crystal; symmetry; system; functional; refractive index at 589 nm (for photon energies below the direct gap); double refraction at 589 nm (if that is longer than the direct-gap wavelength)
antifluorite K2O; -; gap: G0W0, wavelength: 589, thickness: 500; r²SCAN with independent particles and G0W0's gap, at 589 nm; 1.71; 0.000
tetragonal CsInTe2; I4/mcm; gap: HSE06, wavelength: 589, thickness: 500; r²SCAN+rVV10 with independent particles and HSE06's gap, at 589 nm; 2.76; 0.302